First-principles data

formula; symmetry; system; functional; remark; result; expt.
VPBr; -; two-dimensional structure, -1% biaxial strain in its plane; HSE; doubtful: the run may have ended in a false, metastable or unconverged electronic or spin state; largest local spin magnetic moment μ_spin 0.935 μB; -
EuGeN₂; Cmce, No. 64; -; PBE+U; -; largest local spin magnetic moment μ_spin 6.730 μB; -
strontium manganese platinum oxide (Sr₂MnPt₂O₇); P4̄2₁m, No. 113; -; r²SCAN; -; largest local spin magnetic moment μ_spin 3.710 μB; -
nickel oxide (NiO); R3̄m, No. 166; -; AM05+U; -; largest local spin magnetic moment μ_spin 1.669 μB; ordered moment = 1.8 μB (NaCl type, rhombohedrally distorted, for Ni)
gadolinium osmium carbide (Gd₂OsC₄); Ibam, No. 72; -; PBE+U; -; largest local spin magnetic moment μ_spin 6.870 μB; -
strontium hafnium chromium oxide (Sr₂HfCrO₆); C2/m, No. 12; -; r²SCAN; -; largest local spin magnetic moment μ_spin 2.060 μB; -
intermetallic TmMg; Pm3̄m, No. 221; -; r²SCAN; -; largest local spin magnetic moment μ_spin 1.463 μB; -
manganese tin chloride (MnSnCl₆); R3, No. 146; -; DFT-LDA; -; largest local spin magnetic moment μ_spin 4.339 μB; -
barium strontium cobalt oxide (BaSrCo₄O₈); Imm2, No. 44; -; PBE+U; -; largest local spin magnetic moment μ_spin 2.830 μB; -
CdMnCl4; -; sheet, -2% uniaxial strain in its plane, at right angles to a shortest lattice vector; GGA-PBE; -; "largest local spin magnetic moment μ_spin 4.457 μB; E(ε) − E(0) 1.399 meV per atom; in-plane uniaxial stress (+ tensile, − compressive) -0.558 N/m"; -
Nb2TiVS8; Cm; +3% biaxial strain in the (001) plane; HSE; -; largest local spin magnetic moment μ_spin 1.602 μB; -
ZrVSe2Te2; -; sheet, +1.6% biaxial strain in its plane; HSE; -; largest local spin magnetic moment μ_spin 1.805 μB; -
barium scandium manganese oxide (Ba₃ScMnO₆); C2/c, No. 15; -; PBE+U; -; largest local spin magnetic moment μ_spin 3.840 μB; -
TlMnGe₂O₆; C2/c, No. 15; -; PBE+U; -; largest local spin magnetic moment μ_spin 3.960 μB; -
Co₂₁B₆Sb₂; Fm3̄m, No. 225; -; GGA-PBE; -; largest local spin magnetic moment μ_spin 1.740 μB; -
copper zinc vanadium oxide (CuZnVO₄); P4₁22, No. 91; -; PBE+U; -; largest local spin magnetic moment μ_spin 1.100 μB; -